Computed values

crystal, system, functional, remark, result
Pt at the coincidence interface of Ru(0001) with bcc Ta(110), "area per solute 0.76 nm², surface cell ratio 6:5, relative rotation 19.5°, residual Ta strain 0.2% / -1.8%", RPBE, "the same calculation in r2SCAN missed its lab check; an idealized interface, with no sites tried inside the Ta; the conductor would break within itself first", "solute-induced change in the work of separation per solute atom in the Rice-Wang model, solute on the Ru side after fracture (negative = embrittling) -0.23 eV"
"amorphous mixed oxide of indium, gallium and zinc in the atomic proportions 1:2:1", "Zn atom (bonded to 4 O and 1 H; to 6 O without the defect; 1.79 Å from the defect) at an O vacancy with one H 3.3 Å away (charge -1; as H on metal; the missing O was bonded to 2 Ga and 1 Zn; the metals nearest to the vacant site are In at 1.5 Å, Ga at 1.8 Å, Zn at 2.1 Å, In at 3.2 Å and Ga at 3.3 Å)", HSE06 on r²SCAN geometries, "such values missed their lab check; a learned potential made the glass; metals trap two of the electrons, and in HSE06 such forms are almost never as stable as charge +1", C_Q(⁶⁷Zn) 14.0 MHz
"amorphous mixed oxide of indium, gallium and zinc in the atomic proportions 2:1:1", "O atom (neighbours Ga at 1.84 Å (which has 4 O), In at 2.12 Å (4 O), In at 2.18 Å (5 O); 3.22 Å from the defect) at an O vacancy with one H 2.3 Å away (charge 0; as H on metal; the missing O was bonded to 4 In; the metals nearest to the vacant site are In at 1.9 Å, In at 2.3 Å, In at 2.6 Å, In at 2.8 Å and In at 3.5 Å)", HSE06 on r²SCAN geometries, not checked against measurements; a learned potential made the glass; this form is never the stable one in HSE06, ¹⁷O isotropic hyperfine coupling constant -61.8 MHz; smallest-magnitude principal component of the oxygen-17 hyperfine interaction -52.1 MHz; ¹⁷O hyperfine coupling A_yy (intermediate-magnitude principal value) -52.4 MHz; ¹⁷O hyperfine principal value (largest in magnitude) -80.9 MHz
substitutional Co on a Ti site at the C54 TiSi₂(001)/Si-terminated 3C-SiC(111) coincidence interface, "0.59 nm² per solute atom, 3:7 coincidence of surface unit cells, 10.7° in-plane rotation, strain in SiC of 1.6% and 1%, a-axis shortest and c-axis longest", r2SCAN meta-GGA, "not checked against measurements; an idealized interface, with no sites tried inside the SiC", "free-surface segregation energy from a substitutional site in bulk TiSi₂ (negative if bound), solute on the TiSi₂ fracture surface -1.72 eV"
"amorphous mixed oxide of indium, gallium and zinc in the atomic proportions 2:1:2", "O atom (bonded to 2 In and 1 Ga at 1.86 to 2.10 Å), pristine, quenched model 7", r2SCAN meta-GGA, such values missed their lab check; a learned potential made the glass, oxygen-17 quadrupolar coupling C_Q 6.06 MHz; EFG asymmetry parameter η 0.36
Si at the symmetric Σ9 (114)[11̄0] tilt GB in Rh (fcc), boundary loaded with 0.82 solute atoms per nm², DFT (PBEsol), the same calculation in r2SCAN missed its lab check, "segregation energy at the most favorable segregation site, referenced to the lowest-energy bulk Rh site (negative means segregation is favorable) -0.42 eV"
AlP (F-43m) with Mg on 6.25% of the Al sites (1.5×10²¹ cm⁻³), "periodic array of neutral dopants, at the undoped r2SCAN lattice, no spin-orbit coupling", TASK on r²SCAN geometries, not checked against measurements, Fermi energy measured down from the top of the valence band in the dopant-free host with as many holes and a uniform neutralizing background 0.211 eV
amorphous ternary oxide containing indium and zinc in a mole ratio of 2 to 1, "O atom (neighbours Zn at 1.88 Å (which has 5 O), Zn at 1.90 Å (4 O), In at 2.05 Å (5 O)), pristine structure from quench run 8, 1 eV line broadening, absolute energy scale set by the measured peak of ZnO", r²SCAN with half a core hole, such values missed their lab check; a learned potential made the glass, onset energy of the oxygen K-edge NEXAFS spectrum at the 0.25 Mb level 531.11 eV; O K-edge absorption centroid position in the 528–548 eV window 538.82 eV; 1st peak energy in O K-XANES (of 5 peaks) 533.1 eV; O K-edge NEXAFS peak energy (2nd peak out of 5) 536.6 eV; O K-edge XAS peak energy E_peak (3rd of 5) 541.3 eV; O K-edge XANES peak energy (peak 4 of 5) 543.7 eV
amorphous In2O3, "O atom (bonded to 4 In; 3.13 Å from the defect) (the higher in coupling of 2 such) at interstitial H (charge -1; as a hydroxyl; nearest metals In at 2.5 Å, In at 2.6 Å, In at 2.7 Å, In at 2.9 Å and In at 3.0 Å)", HSE06 on r²SCAN geometries, "such values missed their lab check; a learned potential made the glass; it may ionize in a larger cell; metals trap two of the electrons, and in HSE06 such forms are almost never as stable as charge +1", oxygen-17 quadrupolar coupling C_Q -1.70 MHz
"shorted capacitor with a tetragonal PbTiO₃ (001) ferroelectric layer (P4mm) on SrRuO₃(001) and under SrVO₃(001), each electrode SrO-terminated at the film", "17 cation planes thick, ending in TiO2, cubic perovskite SrRuO3 and cubic perovskite SrVO3 strained to fit the film, abrupt single-domain model, polarized away from the top interface, reached by spontaneous reversal from the opposite polarity", RPBE on r²SCAN+rVV10 geometries, "the same calculation in HSE06 missed its lab check; carriers spilled into the film in r2SCAN+rVV10, so barriers and fields reflect a pinned band edge, not the interface", E_C − E_F at the interface that the polarisation points away from 0.85 eV; n-type SBH (polarization into the interface) -0.25 eV; hole barrier height for polarization directed away from the interface 0.85 eV; p-type Schottky barrier with polarisation pointing towards the interface 1.95 eV
(101)-oriented alpha-cristobalite SiO₂ with 4.9 Q3 Si-OH surface sites per nm², "band of the C-C stretch of CH bonded to two C and Hf (the higher in wavenumber of 2 such; 2 modes per cell) at the reacting site before the step O-Hf(C5H5)(NMe2)(OH)* + H2O → O-Hf(C5H5)(OH)2* + HNMe2 (earlier: HfCp(NMe2)3 binds at O-H and loses NMe2 as HNMe2, then H2O replaces the grafted group's NMe2 with OH, releasing HNMe2), 1.6 nm² supercell", DFT (PBEsol), -, average length of the stretching bonds 1.419 Å
Cp2MoH2(ads) → CpMoH2(ads) + Cp(ads) on Mo(110) with 6.8 O/nm² preadsorbed, 1.75 nm² surface supercell, harmonic transition-state theory on optB88-vdW//rev-vdW-DF2, "the same calculation in rev-vdW-DF2 missed its lab check on clean surfaces' barriers; an adsorbate's ring lies on the surface, and has nearly left its metal; may be too fast, as any rise to the separated fragments isn't counted", "200 °C forward rate constant, log10(k/s⁻¹) 10.3; 300 °C forward rate constant, log10(k/s⁻¹) 10.9; 400 °C forward rate constant, log10(k/s⁻¹) 11.2"